First-principles data

When the nitrogen-on-oxygen substitutional defect in InGaZnO$_4$ (amorphous, low density, 5.24 g/cm³) (at an O site originally bonded to Ga at 1.81 Å, Ga at 1.85 Å, Zn at 2.01 Å) is calculated with hybrid DFT (HSE06) (remark: a learned potential made the glass; not checked against measurements, and a related check on crystals missed; a single hole may be bound too weakly; one site in one model; may include the glass's own relaxation), the trap depth E$_c$ − E$_t$ (+1/0) is 1.26 eV and the trap level E$_t$ − E$_v$ (+1/0) is 1.22 eV.

When CH adsorbed on Ni/Si-terminated NiSi(111) (1.16 nm² cell) is calculated with optB88-vdW//rev-vdW-DF2 (remark: not checked against measurements; the surface itself rearranges; lies above a mixture of thinner and denser layers in rev-vdW-DF2), the E$_f$ per adsorbate at 8.6 nm⁻² (average, referenced to CH$_4$(g) and H$_2$(g)) is 1.29 eV.

When the aqueous conversion of [Bi(NH2OH)(H2O)7]³⁺ (dodecahedral, singlet, ligand bound by 1 O on N, protonated at amine N) to [Bi(NH2OH)(H2O)6]³⁺ (pentagonal bipyramidal, singlet, ligand bound by 1 O on N, protonated at amine N) (balanced by liquid water; ligand, in any protonation state: hydroxylamine) is calculated with PBE0-D3(BJ)/SMD//B3LYP-D4 with no outer waters (remark: not checked against measurements), the standard Gibbs free energy change at 25 °C is 6.6 kJ mol⁻¹.

We ran r2SCAN+rVV10 on MoCl5 adsorbed on a full inhibitor layer of ethanol (bound by EtOH → C2H5O* + ½ H2; 5.7 per nm²) on clean Ru(0001) (1.57 nm² cell) (remark: not checked against measurements; it binds more strongly between the inhibitors; the adsorbed precursor is ionized, so this holds only at about one per cell) and found that its E$_{ads}$ of the molecule (negative = bound) is -1.75 eV.

When MoO$_2$Cl$_2$(ads) → MoO$_2$Cl(ads) + Cl(ads) on Mo(110) at a H precoverage of 10.7 nm⁻² (1.12 nm² cell) is calculated with optB88-vdW//rev-vdW-DF2 (remark: the same calculation in rev-vdW-DF2 missed its lab check on clean surfaces' barriers), the apparent activation energy relative to the gas-phase reactant is -3.48 eV and the transition-state energy relative to that on the clean surface, both referenced to the gas phase is 1.00 eV.

We ran transition-state theory on rev-vdW-DF2//r2SCAN+rVV10 on bis(ethylcyclopentadienyl)ruthenium adsorbed on a full inhibitor layer of hexafluoroacetylacetone (enol) (bound by Hhfac → C5HO2F6* + ½ H2; 2.7 per nm²), less one molecule per cell, on clean Cu(111) (1.48 nm² cell) (remark: not checked against measurements; the inhibitors move aside, over an unknown barrier; with estimated vibrations) and found that its Arrhenius E$_{des}$ for intact molecular desorption at 250 °C is 0.98 eV, its log10 of the first-order rate constant for molecular desorption in s⁻¹ at 150 °C is 6.5, its log10 of the first-order rate constant for molecular desorption in s⁻¹ at 250 °C is 8.8 and its log10 of the first-order rate constant for molecular desorption in s⁻¹ at 350 °C is 10.3.

When (cyclopentadienyl)trimethoxohafnium adsorbed on TiN(111), with a full layer of O in the places of the next N, and H on one O in three (0.93 nm² cell) is calculated with r2SCAN+rVV10 (remark: crowded by its periodic images), the shortest adsorbate–surface Hf–O distance (Hf of the adsorbate, O of the surface) is 2.10 Å, the shortest adsorbate–surface O–H distance (O of the adsorbate, H of the surface) is 1.08 Å, the adsorption-induced elongation of the molecule's longest-stretched Hf-O bond is 11 % and the Bader net charge of the adsorbate is 0.14 e.

We ran B3LYP-D4/C-PCM on the second transition state in the aqueous oxidation of the Si-Si bond of Si(SiH3)F2-SiH3 (a cluster model of silicon) by Cl2 (3 further explicit waters, etchant at 1 mol/L, multistep oxidation; at this point: Si-Cl forms, Si-Si breaks and Cl-Cl breaks) and found that its Si-Si bond distance (bond to the leaving group) is 2.435 Å and its imaginary-mode frequency ν$_i$ (magnitude) is 99 cm-1.

When the reactant complex of the gas-phase reaction Ru(tmm)(CO)2 + Si(OOH)(OSiH3)3 → RuH(OOSi(OSiH3)3)(tmm)(CO)2 (singlet; second reactant: a molecular model of a hydroperoxide; surface modeled: silica; tmm: trimethylenemethane) is calculated with ωB97X-D3(BJ), the relative entropy at 298 K and 1 bar (vs. separated reactants) is -222.9 J/(mol K), the r(Ru–Si) for the extra bond linking the two reactants is 2.42 Å, the Mayer bond order (MBO) of the additional Ru–Si bond linking the reactants is 0.66, the r(Ru–H) for the extra bond linking the two reactants is 1.64 Å, the Mayer bond order (MBO) of the additional Ru–H bond linking the reactants is 0.51 and the r(C–Si) for the extra bond linking the two reactants is 2.84 Å.

When O-site P in m-HfO$_2$ (on the O site with 3 Hf neighbours at a mean 2.08 Å, net spin 1 μB at charge 0 and 0 μB at charge -1) is calculated with DFT (r2SCAN) (remark: one charge is never the lowest (negative U); this method missed its lab check), the trap level E$_t$ − E$_v$ (0/-1) is 2.55 eV and the trap depth E$_c$ − E$_t$ (0/-1) is 2.04 eV.

We ran HSE06 ΔSCF on an O atom (bonded to 3 Al at 1.80 to 1.90 Å; 1.9 Å from the defect's centre; 3.8 Å into the amorphous Al2O3 from the interface) at an O vacancy (charge +2; 5.1 Å into the amorphous Al2O3 from the interface) in a stack of amorphous Al$_2$O$_3$ film on amorphous InGaZn$_4$O$_7$ (remark: atoms' shifts narrowly missed their lab check; one small model of the interface; includes a wider rearrangement of the stack) and found that its O 1s binding energy shift with respect to the same atom without the defect is 2.04 eV.

When B-site Hf in c-BN (charge +1, no free-carrier scattering, 1e20 defects/cm³) is calculated with HSE06 (partly with r2SCAN force constants) + T-matrix and Boltzmann transport (remark: the same calculation in r2SCAN missed its lab check on dopants that give free carriers; the defect's scattering is probably a little low; from a small supercell, whose images affect the defect strongly), the average phonon-defect scattering rate at 3 THz due to force-constant changes only is 1.5 ns⁻¹, the average phonon-defect scattering rate at 4 THz due to force-constant changes only is 5.7 ns⁻¹, the average phonon-defect scattering rate at 6 THz due to force-constant changes only is 56 ns⁻¹, the average phonon-defect scattering rate at 8 THz due to force-constant changes only is 420 ns⁻¹, the average phonon-defect scattering rate at 12 THz due to force-constant changes only is 210 ns⁻¹ and the average phonon-defect scattering rate at 16 THz due to force-constant changes only is 140 ns⁻¹.

When one HF molecule in amorphous SiO2 (at one cell's bottleneck, in a ring of 10 Si and 10 O atoms, centred 2.34 Å from the nearest atom of the undisturbed glass, closest contact H to O 1.68 Å) is calculated with r2SCAN on r2SCAN+rVV10 geometries (remark: not checked against measurements; a learned potential made the glass), the percolation barrier for permeation through the glass, measured from the free gas is 0.13 eV and the overall diffusion barrier along the optimal minimum-energy path (MEP) through the glass, referenced to the lowest-energy site is 0.48 eV.

We ran PBEsol on HSE06 geometries on a pair made of C-site F and C-site N in 4H-SiC (4H polytype, charge -1, spin 1/2, on the hexagonal site of C and the quasi-cubic site of C, about C1 symmetry, nucleus: Si with 3 C at 1.88 to 1.96 Å and 1 F at 2.01 Å, with the most spin) and found that its spin density integrated over the atom's Voronoi cell is 0.212 electrons.

When thermal ALD of NiAl on Al/Ni-terminated NiAl(110) from NiCp(NO), then AlH3(N(CH3)3) (doses: 10 Pa for 2 s then 100 Pa for 10 s, with 5 s purges) is calculated with a mean-field microkinetic model on rev-vdW-DF2 (worse than guessing on published processes) (remark: this model missed its lab check; the model has no sink for the precursor's carbon, so any that stays limits growth; saturation is unsure, as dense layers rebuild the surface; the cycles deposit an excess of the co-reactant's metal, off the film's composition, with solid Al2O3 favoured; the co-reactant alone keeps depositing its own metal), the net Al gain per ALD cycle at a substrate temperature of 300 °C is 1.2e+07 atoms/nm², the net Ni gain per ALD cycle at a substrate temperature of 300 °C is 0.25 atoms/nm², the net Al gain per ALD cycle at a substrate temperature of 400 °C is 1.1e+07 atoms/nm² and the net Ni gain per ALD cycle at a substrate temperature of 400 °C is 1.2 atoms/nm².

When gaseous SnHMe2⁺ (singlet, cation of: hydridodimethyltin) is calculated with ωB97X-D3(BJ), the distance from central Sn to ligand H is 1.691 Å, the distance from central Sn to ligand C is 2.095 Å, the C-Sn-C bond angle is 124 ° and the angle C-Sn-H is 118 °.